r²SCAN gives NbAs2 (C2/m, #12) a bulk modulus of 135 GPa.
r2SCAN+U gives Mn3Li4O7 (P-1, #2) a heat of formation of -2.16 eV per atom.
r²SCAN predicts that FeAs2O6 (P-31m, #162) has a crystallographic density Dx of 5.51 g/cm3, an energy above the convex hull of competing phases of 37 meV/atom and a cohesive energy (E_coh) of 4.40 eV per atom.
r²SCAN gives Cu2InAlSeS3 (P1) a bulk modulus of 76 GPa.
r²SCAN predicts that Ba2Zr3Nb4O18 (P21/c) has a crystallographic density Dx of 5.38 g/cm3, an energy above the convex hull of competing phases of 41 meV/atom and a cohesive energy (E_coh) of 6.92 eV per atom.
r2SCAN+U (on a learned potential's structures, which DFT didn't relax again where its forces were small, with any size correction from that potential's own relaxations) gives alpha-Ga2O3 (R-3c, #167) (ion: Cu, by: interstitial, directions: 1) an interstitial Cu migration barrier along the lowest-energy path of 1.256 eV.
r2SCAN+U gives CrK2CsO4 (I-42m, #121) (remark: the magnetic order is undecided) a magnetic moment per atom of 0.12 Bohr magnetons per atom.
r²SCAN predicts that LaDyO3 (Pnma) (remark: 4f moments left out) has a magnetic moment per atom of 0.00 Bohr magnetons per atom.
DD-r2SCANH with spin-orbit coupling gives ordered ZnTe0.5S0.5 (I-42d, #122) a calculated band gap of 2.74 eV. As measured, ZnTe0.5S0.5 (alloy) has a band gap of 2.36 eV.
r2SCAN+U predicts that SrNdCoO4 (I4mm) has a crystallographic density Dx of 6.79 g/cm3 and an energy above the convex hull of competing phases of -17 meV/atom.
r²SCAN gives Sn2Rh3Fe3 (Pmmm, #47) a bulk modulus of 172 GPa.
r²SCAN predicts that the (01-12) surface plane of Ni2LaCaSi2 (P-3m1, #164) (remark: on (01−12), nearest to Ni) has an energy of dissociatively adsorbed NH3 with adjacent fragments, using the r²SCAN functional of -1.16 eV.
r²SCAN gives interstitial C (C_i) in Ti3N2 (R-3c, #167) a binding energy for single-C insertion of 0.85 eV, a volume change on inserting one C atom of 3.6 Å³ and a change in total magnetic moment of the cell on adding one C atom of 0.00 Bohr magnetons.
PBEsol predicts that interstitial O (O_i) in ordered Hf0.5Zr0.5N (R-3m, #166) has a binding energy for single-O insertion of 0.45 eV, a volume change on inserting one O atom of 10.9 Å³ and a change in total magnetic moment of the cell on adding one O atom of 0.00 Bohr magnetons.
the study of adsorption in HSE06+D4 (starting from r2SCAN's structures) predicts that the (100) surface plane of Li2TeO4 (P4122, #91) has a HSE06+D4 adsorption energy of hydrogen of -0.04 eV.
r²SCAN gives a neutral vacancy on the S sublattice (VS) in La5CaS8 (I-4, #82) a total magnetic moment change ΔM upon vacancy formation of 0.00 Bohr magnetons.
r²SCAN predicts that a neutral Mn vacancy in Mn2Pt5Ga (Pbam) (Mn-rich) has a ΔEf of 2.39 eV.
r²SCAN gives 2H-AuAlO2 (P63/mmc) a heat of formation of -2.08 eV per atom.
PBEsol gives Zr4YN6 (Cmcm, #63) a V/N of 12.5 Å³/atom.
r2SCAN+rVV10 gives the (211) surface of B2 ScPt (Pm-3m) a workfunction of 3.51 eV.
r²SCAN predicts that ordered Zr0.5Ti1.5C (P-3m1, #164) has a modulus of rigidity of 52 GPa and a Young's modulus of 138 GPa.
r²SCAN gives Fe5Co6Si (Immm) a heat of formation of -0.27 eV per atom.
PBEsol gives the (111) surface plane of TlTh2 (I4/mcm, #140) a workfunction of 3.56 eV.
r²SCAN gives Al7Cu5Pu (Imm2, #44) a magnetic moment per atom of 0.00 Bohr magnetons per atom.